Simulation summary

Within SOGGA11, IrTi (Pnma, No. 62) (remark: doubtful: it relaxed to a cell whose proportions differ from the given one's by over 8%) is found to have a formation energy of -0.86 eV/atom.
Within r²SCAN+D3(BJ), Cd3CaO4 (Pm-3m, No. 221) is found to have a formation energy of -1.80 eV/atom.
Within GGA-PBEsol, Al4GaN5 (I-4, No. 82) is found to have a formation energy of -1.32 eV/atom.
CdGeN2 (I-42d) was studied in PET-MAD-S 1.6 (machine-learned potential), where its formation energy equals -0.11 eV/atom.
Within GGA-PBEsol, PtMn3C (P-4m2, No. 115) is found to have a formation energy of -0.17 eV/atom.
SnCdRbCsCl6 (R3, No. 146) was studied in r²SCAN, where its formation energy equals -1.69 eV/atom.
Within r²SCAN, Al2Ca2Se5 (Ima2, No. 46) is found to have a formation energy of -1.48 eV/atom.
Within GGA-PBEsol, InGa3As4 (Pmm2) is found to have a formation energy of -0.28 eV/atom.
Within GGA-PBEsol, ZrKCs2OCl5 (I4mm, No. 107) is found to have a formation energy of -2.17 eV/atom.
Within r²SCAN, WNiSe4 (P2/c, No. 13) is found to have a formation energy of -0.22 eV/atom.
Ra2Rb2S3 (C2/m, No. 12) was studied in LDA, where its formation energy equals -1.58 eV/atom.
Within vdW-DF, PtSnHfSe3S3 (P1, No. 1) is found to have a formation energy of -0.77 eV/atom.
Within r²SCAN, Mg3S2Se (Immm, No. 71) is found to have a formation energy of -1.61 eV/atom.
Within r²SCAN, Bi2In3ScO4 (Amm2, No. 38) is found to have a formation energy of -1.40 eV/atom.
NbSi5C4Ge2 (P3m1, No. 156) was studied in r²SCAN-L, where its formation energy equals 0.21 eV/atom.
Lu4Se5S (Pm, No. 6) was studied in AM05 (remark: doubtful: it includes the strain energy of another functional's geometry), where its formation energy equals -1.76 eV/atom.